First-principles data

tetragonal FeNi<sub>4</sub> (space group I4/m)
functional: MACE-MPA-0 (machine-learned potential)
incompressibility: 202 GPa

TmAl3 (space group Pm-3m)
functional: DFT-PBEsol
magnetization M: 0.31 μB per atom

NiO2, sheet, two layers, turned 180°, O over O
functional: rVV10
E<sub>vac</sub> − E<sub>CBM</sub>: 7.14 eV

orthorhombic FeNiPd<sub>3</sub>Au (space group Pmmm), 1/1 SL
functional: DFT-PBEsol
V/N: 13.9 Å3/atom

orthorhombic HfZrNi<sub>4</sub>Si<sub>4</sub> (space group Cmmm), 1/1 SL
functional: PBEsol+DMFT
highest long-lived on-site d-electron moment in the paramagnetic (PM) phase: 0.056 μ_B
largest equal-time local magnetic moment of any d shell: 0.961 μ_B
quasiparticle mass renormalisation: 1.137

hexagonal Hf<sub>2</sub>HgN (space group P6<sub>3</sub>/mmc)
functional: DFT-PBEsol
electronic DOS in a window of about ±0.4 eV centered on the Fermi energy: 0.355 states/eV per atom

monoclinic K<sub>4</sub>Sn<sub>4</sub>As<sub>2</sub>SbP (space group Cm)
functional: DFT-PBEsol
ΔH<sub>f</sub>: -0.36 eV/atom

monoclinic La<sub>2</sub>NiPtCu<sub>4</sub> (space group Pc), 2/2 SL
functional: DFT-r2SCAN
theoretical bandgap energy: 0.00 eV